Computed values

Co₁₆Ru₃FeZr₄ [P4̄3m, no. 215]; PBEsol; density of states within about 0.4 eV of the Fermi level: 1.299 states/eV per atom; spin polarisation near the Fermi level: -47.83 %; largest spin moment on one atom: 2.791 μB; energy of mixing from ZrFeCo4 and ZrRuCo4 in the F-43m structure: 2.439 meV/atom
Ta₂TiGe₂(100) surface [P4/mbm, no. 127], slab thickness = 6.7 Å; r2SCAN; mean distance to the nearest neighbour: 2.622 Å; distance between the film's outermost nuclei: 5.459 Å; shortest distance between two atoms: 2.598 Å
TaSe₂ [Cmce, no. 64], two-dimensional structure, 2 monolayers; rVV10; cleavage energy: 0.48 J/m2
BaSr2Si3O9 [R3m]; rigid-ion Morse (force field); bulk modulus: 145 GPa
AuRhMg₂(110) surface [P4/mmm, no. 123], slab thickness = 11.4 Å; WC; density of states within about 0.2 eV of the Fermi level: 0.344 states/eV per atom
Hf3Ta4C7 [P1], neutral C vacancy (site 1 of 7), 42-atom cell; HSE06; density of states within about 0.4 eV of the Fermi level: 0.195 states/eV per atom
CuMgKS₂ [P2/c, no. 13], V(Mg)× center, 40-atom supercell; r2SCAN; largest spin moment on one atom: 0.297 μB
MnLa₄OS₆ [P6₃mc, no. 186], F(O) center, 1/4 substitution; r2SCAN (remark: not the ground state); substitution energy: 0.76 eV